DFT results

Crystal, Space group, Theory, Result
La2PdCuZn4, Amm2, r²SCAN, average QTAIM atomic volume of La 22.3 Å3; average QTAIM atomic volume of Pd 21.4 Å3; average QTAIM atomic volume of Cu 17.2 Å3; average QTAIM atomic volume of Zn 18.1 Å3
Hf2RuPdSb2, I-42d, r²SCAN, average QTAIM atomic volume of Hf 15.1 Å3; average QTAIM atomic volume of Ru 21.8 Å3; average QTAIM atomic volume of Pd 21.6 Å3; average QTAIM atomic volume of Sb 25.7 Å3